First-principles data

PBE predicts that ordered InAl₀.₅Ga₀.₅ZnO₄ (space group R3m) has a C33 of 252.9 GPa, a C44 of 61.49 GPa and a highest phonon frequency at q = 0 for the cell used in the calculation of 693.7 1/cm.
optB88-vdW predicts that a P-for-S substitution (PS) (4-fold site) in AgTaS₃ (space group Cmcm) (with 8.33% phosphorus) has a DOS within ~0.4 eV of E_F of 0.182 states/eV per atom.
PBE predicts that Zn2SnGeO6 (space group Ima2) has a calculated band gap E_g of 1.74 eV.
PBEsol gives the (311) surface of rhodium (space group Fm3̄m) (4.6 Å thick film) a surface formation energy of 2.91 J m-2.
PBE gives a Sb-for-S substitution (SbS) (next to 3 Sn) in HfSn₃S₈ (space group R3̄m) (1 of 32 replaced) (remark: doubtful) a calculated widest band gap in the vicinity of the Fermi level of 0.206 eV.
PBE+D3(BJ) predicts that Al3Ga5As8 (space group P1) has a calculated widest band gap in the vicinity of the Fermi level of 0.663 eV and a calculated occupied-unoccupied gap of 0.663 eV.
BLYP gives the (11-20) surface of LiNiOS (space group P3m1) (4.5 Å film) a surface formation energy of 0.56 J m-2.
PBE gives a neutral Te-on-Se antisite (TeSe) (site 1 of 2) in ordered CdS₀.₂₅Se₀.₅Te₀.₂₅ (space group Pm) (supercell of 32 atoms) an average displacement of first-nearest-neighbor atoms away from the defect site of 0.128 angstrom and a largest displacement magnitude among host-lattice atoms of 0.136 angstrom.
SevenNet-0 (machine-learned potential) gives VCr₅Si₂ (space group P4̄m2) an aggregate shear-wave velocity V_S of 2.925 km/s and a θ_D from elastic constants of 432.8 K.
PBEsol gives a Ga-for-Si substitution (GaSi) (site 1 of 5) in GeSi₅C₅Sn (space group P3m1) (1 of 15 replaced) a substitution energy E_sub of 0.25 eV.
PET-OMat-S (machine-learned potential) predicts that the (010) surface of TiNb₂N₃ (space group Cmcm) (22.9 Å thick film) has a surface formation energy of 1.78 J m-2.
r2SCAN+D3(BJ) predicts that a 2D sheet of NbW₃S₈ (space group Cm) (2 layers thick) has a DOS within ~0.2 eV of E_F of 0.291 states/eV per atom.
SCAN gives the (001) surface of rock-salt HfC (space group Fm-3m) (11.5 Å film) a WF of 4.24 eV. As measured, HfC (Fm-3m) has a work function of 4 eV.
PBEsol gives NbMoN₂ (space group P6̄m2) an E_form of -0.83 eV per atom.
PBEsol gives the (001) surface of B20 manganese monosilicide (space group P2₁3) (6.8 Å thick film) (remark: doubtful: it includes the strain energy of another functional's geometry) a surface formation energy of 2.44 J m-2.
r2SCAN predicts that the (001) surface of FeTi₂S₄ (space group C2/m) (10.1 Å thick film) (remark: doubtful: it includes the strain energy of another functional's geometry) has a surface formation energy of 1.74 J m-2.
MACE-MPA-0 (machine-learned potential) predicts that ordered Ta₀.₂₅Nb₀.₇₅O₂ (space group Cmmm) has a volume of 12.2 A^3/atom.
PBE gives a Sb-for-Si substitution (SbSi) in SiGe₂N₄ (space group P2₁/m) (1 of 4 replaced) a lattice parameter along the a axis of 8.010 angstrom, a unit-cell edge length b of 3.123 angstrom, a unit-cell edge length c of 8.105 angstrom, an average distance from the dopant site to its 4 nearest neighbors of 2.059 angstrom and a ΔV/V (per-atom volumes) of 4.182 %.
PBE predicts that Mn₂FeGe (space group Ama2) has a net spin moment of 1.23 μB/atom.
PBE gives a neutral C monovacancy (VC) in CSi₃ (space group Fmm2) (32-atom simulation cell, C-rich chemical potentials) a defect formation energy of 0.58 eV.
PBEsol predicts that a neutral In-on-Al antisite in ScInGaAlO6 (space group R3) (40-atom cell) has an average displacement of first-nearest-neighbor atoms away from the defect site of 0.167 angstrom and a largest displacement magnitude among host-lattice atoms of 0.218 angstrom.
PBEsol gives the (010) surface of GeSiN₂O (space group Cm) (9.0 Å thick film) an electron affinity of 4.88 eV.
revPBE gives the (001) surface of fcc cobalt (12.1 Å thick film) (remark: doubtful: it includes the strain energy of another functional's geometry) a surface formation energy of 2.58 J m-2. Experiment gives Co (Fm-3m) a mean surface energy of 2.282 J/m² (high temperature, near melting point).
LDA gives LaYCu₂Sb₄ (space group P4mm) a DOS within ~0.4 eV of E_F of 0.277 states/eV per atom.
PET-MAD-S 1.6 (machine-learned potential) predicts that SnCSi10 (space group Cm) has a volume of 19.3 A^3/atom.
revPBE+D3(BJ) predicts that Rb₂AgInBr₆ (space group Fm3̄m) (remark: doubtful: the gap is so narrow that the bands may be crossed or inverted) has a calculated band gap E_g of 0.13 eV.
r2SCAN predicts that a neutral In monovacancy (VIn) (site 3 of 4) in In₄GaAlN₆ (space group P3m1) (36 atoms per supercell, pure elements as reference) (remark: doubtful: it includes the strain energy of another functional's geometry) has a defect formation energy of 6.10 eV.
r2SCAN predicts that a neutral Mn monovacancy (VMn) in manganese(II) oxide (space group R3̄m) (+4.5% biaxial strain in the (0001) plane, 32-atom supercell) has a total magnetic moment per cell of 3 μB and a largest local spin magnetic moment μ_spin of 4.125 μB.
r2SCAN predicts that the (001) surface of distrontium cuprate (space group Immm) (12.7 Å thick film) (remark: doubtful) has a DOS within ~0.2 eV of E_F of 0.118 states/eV per atom.
PBE0@PBE gives zirconia (space group Pnma) a calculated widest band gap in the vicinity of the Fermi level of 7.000 eV and a calculated occupied-unoccupied gap of 7.000 eV. When ZrO2 (phase not stated) is measured, the band gap is 5.8 eV.
HSE06@PBE gives Y3In3Al2N8 (space group Cm) a calculated band gap E_g of 2.65 eV.
r2SCAN gives Nb₃Mo₃Al₂C₄ (space group P3̄m1) a lattice parameter along the a axis of 3.074 angstrom and a unit-cell edge length c of 18.91 angstrom.